## tetragonal Cu$_2$CdTiTe$_4$ (space group P$\bar{4}$2m)
r2SCAN results
E$_f$: -0.51 eV per atom

## orthorhombic Na$_2$AuAs (space group Cmcm)
r2SCAN+rVV10 results
crystallographic density D$_x$: 6.01 g/cm^3
E$_{hull}$ (compound itself excluded from the hull): -80 meV per atom
cohesive energy: 2.84 eV per atom